First-principles data

C15 ZrMn2 in Fd-3m (antiferromagnetic order between adjacent (001) planes) was studied in r²SCAN, where its density of states within about 0.2 eV of the Fermi level equals 0.865 states/eV per atom and its largest spin moment on one atom equals 2.636 μB.

ZnAl in Cm was studied in PBE, where its density of states within about 0.2 eV of the Fermi level equals 0.319 states/eV per atom.

Within PBE, Ni2Au2CdGe in P-6m2 is found to have a density of states within about 0.2 eV of the Fermi level of 0.622 states/eV per atom.

MgTe2 in P6_3/mmc was studied in PBEsol+D3(BJ), where its density of states within about 0.2 eV of the Fermi level equals 0.180 states/eV per atom.